Formula & Space group & experiment & Theory & Result \\
\hline
cubic As₂O₇Pt₂ & Fd-3m, No. 227 & - & HSE06 & calculated minimum vertical gap between the valence and conduction bands 2.27 eV; calculated E_g^SOC 1.89 eV; calculated direct band gap with SOC 2.29 eV \\
Ta3WMo2 & P4/mmm & - & r²SCAN & reflectivity at 450 nm 49 %; reflectivity at 550 nm 49 %; reflectivity at 633 nm 54 %; reflectivity at 650 nm 55 % \\
tetragonal AgSbV & P4/nmm, No. 129 & - & r²SCAN & real permittivity ε′ at 633 nm 3.1; imaginary dielectric function ε_2(633 nm) 17 \\
cubic LaRuSn₃ & Pm-3n, No. 223 & - & r²SCAN & bulk modulus B_0 95 GPa \\
rhombohedral AgB₃F₁₂ & R3c, No. 161 & - & r²SCAN & V_zz(Ag) 3.03 ×10²¹ V/m²; asymmetry parameter η of the Ag EFG tensor 0.00; V_zz(B) -1.30 ×10²¹ V/m²; asymmetry parameter η of the B EFG tensor 0.70; magnitude of the B quadrupole coupling constant 1.28 MHz; highest nuclear quadrupole resonance frequency of boron 0.688 MHz \\
Ni3(PO4)2·8H2O & C2/m & refractive index 1.68 (arupite, at 589 nm, greatest principal value) & r²SCAN+U+rVV10 shifted to the HSE06 gap & long-wavelength limit of the optical refractive index n_∞ 1.63; clamped-ion dielectric permittivity ε(∞) 2.66; optical constant n at 589 nm 1.64; zero-frequency electronic birefringence Δn(0) 0.032; birefringence value (Δn) at λ = 589 nm 0.033; Abbe number 70 \\
trigonal Br₉Cr₂Cs₃K & P-3m1, No. 164 & - & r²SCAN+U+rVV10 & m_e* (∥ ab) 0.94 mₑ; c-axis electron effective mass 1.5 mₑ \\
Pu2Rh2In & P4/mbm & - & r²SCAN & V_zz(Rh) 9.30 ×10²¹ V/m²; asymmetry parameter η of the Rh EFG tensor 0.76; V_zz(In) 8.43 ×10²¹ V/m²; asymmetry parameter η of the In EFG tensor 0.11; magnitude of the In quadrupole coupling constant 157 MHz; highest nuclear quadrupole resonance frequency of indium 26.2 MHz \\
ScPt2Zn3 & P6/mmm & - & r²SCAN & density of states at the Fermi level 0.52 per eV per atom \\
orthorhombic potassium tetraselenotungstate & Pnma, No. 62 & - & r²SCAN+rVV10 & mean Bader effective charge Q_B of K 0.84 e; mean Bader effective charge Q_B of W 1.46 e; mean Bader effective charge Q_B of Se -0.78 e \\
monoclinic Hf₅S₈ & C2/m, No. 12 & - & r²SCAN & unscreened Drude ħω_p 2.82 eV; minimum unscreened plasma energy over polarizations 1.31 eV; lowest plasmon energy 20.40 eV; fraction of incident sunlight absorbed by an opaque specimen 64 %; T_vis of a 10 nm film 74 %; hyperbolic spectral bandwidth Δ(ħω) 0.00 eV \\
tetragonal MgNi₅P & P4/mmm, No. 123 & - & r²SCAN & ΔH_f -0.30 eV/atom \\
orthorhombic LiMnSe₄U & Imma, No. 74 & - & r²SCAN+rVV10 & magnitude of the Mn quadrupole coupling constant 9.04 MHz; highest nuclear quadrupole resonance frequency of manganese 2.49 MHz \\
monoclinic Ba₂Se₃Y & C2/m, No. 12 & - & r²SCAN+rVV10 & ⟨ε_2^inter⟩ (800–2500 nm) 1.4 \\
tetragonal HfLa₂Pt₄Si₃ & P-4m2, No. 115 & - & r²SCAN & L* value 71; CIELAB red-green coordinate a* 6; b* value -1; chroma (C*_ab) 6 \\
monoclinic Br₆CeKTl₂ & P2₁/c, No. 14 & - & r²SCAN+U & potassium 3p occupation number per atom 6.0; centroid of the occupied K 3p PDOS (E_VBM = 0) -13.09 eV; thallium 6s occupation number per atom 2.0; centroid of the occupied Tl 6s PDOS (E_VBM = 0) -4.21 eV; thallium 6p occupation number per atom 0.7; cerium 5d occupation number per atom 1.6 \\
orthorhombic Ba₄O₈PdTa & Cmmm, No. 65 & - & r²SCAN shifted to the HSE06 gap & calculated offset of the absorption onset above the band gap 0.20 eV; direct absorption edge (α = 10 μm⁻¹) 2.56 eV; linear absorption coefficient (direct transitions, 589 nm) 0.00 per μm; ideal solar cell efficiency η (thickness L = 0.5 μm, direct absorption) 10.3 % \\
triclinic C₁₁H₁₂N₄ & P-1, No. 2 & - & r²SCAN+rVV10 & single-crystal elastic constant C11 19.4 GPa; single-crystal elastic constant C12 8.0 GPa; single-crystal elastic constant C13 2.9 GPa; single-crystal elastic constant C22 30.8 GPa; single-crystal elastic constant C23 8.4 GPa; single-crystal elastic constant C33 26.5 GPa \\
rhombohedral Ag₂Ca₃Mg₇ & R-3m, No. 166 & - & r²SCAN & L* value 90; CIELAB red-green coordinate a* 3; b* value 8; chroma (C*_ab) 8 \\
trigonal ScTiZr & P-3m1, No. 164 & - & r²SCAN & absorptive part of the interband relative permittivity at 0.5 eV 55; absorptive part of the interband relative permittivity at 0.75 eV 43; absorptive part of the interband relative permittivity at 1 eV 46; absorptive part of the interband relative permittivity at 1.25 eV 37; absorptive part of the interband relative permittivity at 1.5 eV 32; absorptive part of the interband relative permittivity at 2 eV 25 \\
tetragonal AgCa₂Mg & P4/mmm, No. 123 & - & r²SCAN & silver 4d occupation number per atom 9.9; occupied Ag 4d band centre relative to E_F -4.92 eV \\
monoclinic CeRb₂S₆U₂ & C2/m, No. 12 & - & r²SCAN+rVV10 & rubidium 4p occupation number per atom 6.0; occupied Rb 4p band centre relative to E_F -12.03 eV; cerium 5d occupation number per atom 1.7; cerium 4f occupation number per atom 1.2; occupied Ce 4f band centre relative to E_F -0.46 eV; uranium 6d occupation number per atom 2.1 \\
rhombohedral BiPd₆Se & R-3m, No. 166 & - & r²SCAN & Pd–Se nearest-neighbor distance 2.56 Å; smallest palladium–palladium separation d_min 2.70 Å; Pd–Bi nearest-neighbor distance 2.86 Å \\
monoclinic B₃HoLi₆O₉ & P2₁/c, No. 14 & - & r²SCAN & CBM effective mass 0.69 mₑ \\